Computed values

Compound & Symmetry & Functional & Result \\
\hline
La2CuCdAs2O2 & P-4m2 & DFT (r2SCAN) & per-atom electron population of the occupied Cd(4d) states 9.9; DOS-weighted average of E − EF over occupied Cd 4d states -8.71 eV; per-atom electron population of the occupied As(4s) states 1.7; DOS-weighted average of E − EF over occupied As 4s states -10.53 eV; per-atom electron population of the occupied As(4p) states 4.2; DOS-weighted average of E − EF over occupied As 4p states -2.20 eV \\
Ba2ScPt4Ga3 & P-4m2 & DFT (r2SCAN) & per-atom electron population of the occupied Ga(4s) states 1.4; DOS-weighted average of E − EF over occupied Ga 4s states -6.58 eV; per-atom electron population of the occupied Ga(4p) states 2.4; DOS-weighted average of E − EF over occupied Ga 4p states -3.15 eV \\
C₁₆H₁₁FeNO₅S₂ & No. 2 & r²SCAN+rVV10 & per-atom electron population of the occupied N(2p) states 3.6; centre of gravity of the occupied N 2p states with respect to the top of the valence band -3.57 eV; per-atom electron population of the occupied H(1s) states 0.7; centre of gravity of the occupied H 1s states with respect to the top of the valence band -6.03 eV; per-atom electron population of the occupied Fe(3d) states 6.9; centre of gravity of the occupied Fe 3d states with respect to the top of the valence band -2.44 eV \\
Y₃Ge₄ & No. 63 & DFT (r2SCAN) & per-atom electron population of the occupied Y(4d) states 2.1; DOS-weighted average of E − EF over occupied Y 4d states -2.28 eV; per-atom electron population of the occupied Ge(4s) states 1.4; DOS-weighted average of E − EF over occupied Ge 4s states -8.37 eV; per-atom electron population of the occupied Ge(4p) states 2.9; DOS-weighted average of E − EF over occupied Ge 4p states -2.60 eV \\
U₅Re₃C₈ & No. 127 & DFT (r2SCAN) & per-atom electron population of the occupied U(6d) states 2.6; per-atom electron population of the occupied U(5f) states 2.8; DOS-weighted average of E − EF over occupied U 5f states -1.14 eV; per-atom electron population of the occupied Re(5d) states 5.4; DOS-weighted average of E − EF over occupied Re 5d states -3.72 eV; per-atom electron population of the occupied C(2p) states 3.0 \\
MnAmOTe₂ & No. 12 & DFT (r2SCAN) & per-atom electron population of the occupied O(2p) states 4.8; DOS-weighted average of E − EF over occupied O 2p states -4.51 eV; per-atom electron population of the occupied Te(5s) states 1.8; DOS-weighted average of E − EF over occupied Te 5s states -11.32 eV; per-atom electron population of the occupied Te(5p) states 4.4; DOS-weighted average of E − EF over occupied Te 5p states -2.86 eV \\
Ni₅SnAs & No. 123 & DFT (r2SCAN) & per-atom electron population of the occupied As(4s) states 1.6; DOS-weighted average of E − EF over occupied As 4s states -13.04 eV; per-atom electron population of the occupied As(4p) states 3.9; DOS-weighted average of E − EF over occupied As 4p states -5.45 eV \\
MnSn₂SbS₅ & No. 36 & r²SCAN+rVV10 & per-atom electron population of the occupied Mn(3d) states 5.3; DOS-weighted average of E − EF over occupied Mn 3d states -3.08 eV; per-atom electron population of the occupied Sn(5s) states 1.8; DOS-weighted average of E − EF over occupied Sn 5s states -5.61 eV; per-atom electron population of the occupied Sn(5p) states 1.8; per-atom electron population of the occupied Sb(5s) states 1.9 \\
LiCaIrH₆ & No. 216 & DFT (r2SCAN) & per-atom electron population of the occupied Ir(5d) states 8.2; centre of gravity of the occupied Ir 5d states with respect to the top of the valence band -1.05 eV; per-atom electron population of the occupied H(1s) states 1.3; centre of gravity of the occupied H 1s states with respect to the top of the valence band -2.13 eV \\
NaEu₃(SO₄)₄ & No. 6 & DFT (r2SCAN) & per-atom electron population of the occupied Eu(5d) states 0.8; DOS-weighted average of E − EF over occupied Eu 5d states -6.64 eV; per-atom electron population of the occupied Eu(4f) states 6.5; DOS-weighted average of E − EF over occupied Eu 4f states -0.44 eV; per-atom electron population of the occupied S(3p) states 1.2; DOS-weighted average of E − EF over occupied S 3p states -8.87 eV \\
Ti₃In₂Ga & No. 65 & DFT (r2SCAN) & per-atom electron population of the occupied Ti(3d) states 2.9; DOS-weighted average of E − EF over occupied Ti 3d states -1.33 eV; per-atom electron population of the occupied In(5s) states 1.1; DOS-weighted average of E − EF over occupied In 5s states -6.36 eV; per-atom electron population of the occupied In(5p) states 2.4; DOS-weighted average of E − EF over occupied In 5p states -3.22 eV \\
Ba₈Bi₄Zr₃O₂₄ & No. 139 & DFT (r2SCAN) & per-atom electron population of the occupied Ba(5p) states 5.9; centre of gravity of the occupied Ba 5p states with respect to the top of the valence band -10.50 eV; per-atom electron population of the occupied Bi(6s) states 0.9; centre of gravity of the occupied Bi 6s states with respect to the top of the valence band -8.34 eV; per-atom electron population of the occupied Bi(6p) states 1.1; centre of gravity of the occupied Bi 6p states with respect to the top of the valence band -3.80 eV \\